Computed values

formula & space group & case & functional & result \\
\hline
NaFe2Rh3O8 & P4332 & (210) surface & r2SCAN+U & surface energy σ 1.6 J/m^2 \\
monoclinic Zn₃Al₅SiSb₃Te₄ & Pm, No. 6 & - & r2SCAN+rVV10 & modulus of elasticity in shear 29 GPa; tensile modulus 75 GPa \\